{"formula": "ZrLi2RbCsSe4", "sg": "No. 3", "xc": "HSE06", "formation energy [eV/atom]": -1.46}
{"formula": "bcc aluminium", "xc": "PBEsol", "theoretical band gap E_g [eV]": 0.00, "measured": "Al (Fm-3m): band gap = 0 eV (a metal, no gap)"}
{"formula": "PtSnMoS6", "sg": "No. 8", "xc": "HSE06", "remark": "doubtful", "theoretical band gap E_g [eV]": 0.29}
{"formula": "YbRu2Si2", "sg": "I4/mmm", "xc": "HSE06", "volume [A^3/atom]": 16.7}
{"formula": "Pt2Nb", "sg": "No. 71", "case": "+1% uniaxial strain along [010]", "xc": "HSE06", "remark": "without LO-TO splitting", "top zone-centre optical mode [cm^-1]": 197}
{"formula": "Al2MoW", "sg": "No. 47", "xc": "optPBE-vdW", "remark": "without LO-TO splitting", "top zone-centre optical mode [cm^-1]": 364}
{"formula": "Zn2MgS3", "sg": "No. 119", "case": "at 2 GPa", "xc": "PBEsol", "softest optical mode frequency at q = 0 (negative if unstable) [cm^-1]": 81.88, "Tr(κ_L)/3 at 300 K [W/(m K)]": 15.79, "basal-plane (⊥ c) lattice thermal conductivity at T = 300 K [W/(m K)]": 17.74, "mean phonon thermal conductivity κ_ph at 300 K, excluding phonon-isotope scattering [W/(m K)]": 16.43}
{"formula": "CuNi6Ta", "sg": "No. 187", "xc": "r2SCAN", "volume [A^3/atom]": 11.4}
{"formula": "SnRb2H6", "sg": "No. 225", "xc": "PBEsol", "harmonic mean of the directional hole effective masses [m_e]": 0.906, "G_VRH [GPa]": 7.96, "Young's modulus E in the Hill approximation [GPa]": 20.26, "elastic modulus C11 [GPa]": 24.20, "elastic modulus C12 [GPa]": 10.23}
{"formula": "YLiSe2", "sg": "No. 164", "xc": "PBEsol on HSE06 bands+SOC", "μ_n (directional avg., T = 300 K) [cm²/(V s)]": 30.65, "μ_e,ab (300 K) [cm²/(V s)]": 37.46, "c-axis electron mobility μ_n (300 K) [cm²/(V s)]": 17.05, "direction-averaged hole drift mobility at 300 K [cm²/(V s)]": 36.43, "μ_h,ab (300 K) [cm²/(V s)]": 49.52, "hole mobility along the c axis at 300 K [cm²/(V s)]": 10.26}
{"formula": "CrP2", "sg": "P63/mmc", "xc": "SOGGA11", "remark": "without LO-TO splitting", "top zone-centre optical mode [cm^-1]": 568}
{"formula": "In2Ga3P2As3", "sg": "Imm2", "xc": "HSE06", "formation energy [eV/atom]": -0.40}